* BaCuCrSe3 in P2_1/m: r²SCAN size of the Cu NMR quadrupolar coupling C_Q 4.97 MHz, position of the highest-frequency peak in the copper NQR spectrum 2.77 MHz, zz component of the Cr electric-field-gradient tensor in its principal axis system -2.01 ×10²¹ V/m², EFG asymmetry (Cr) 0.52, size of the Cr NMR quadrupolar coupling C_Q 7.31 MHz, position of the highest-frequency peak in the chromium NQR spectrum 3.81 MHz
* BaSr2Bi2 in P-3m1: r2SCAN+rVV10 size of the Sr NMR quadrupolar coupling C_Q 14.8 MHz, position of the highest-frequency peak in the strontium NQR spectrum 2.46 MHz, zz component of the Bi electric-field-gradient tensor in its principal axis system 5.94 ×10²¹ V/m², EFG asymmetry (Bi) 0.00, size of the Bi NMR quadrupolar coupling C_Q 60.6 MHz, position of the highest-frequency peak in the bismuth NQR spectrum 10.1 MHz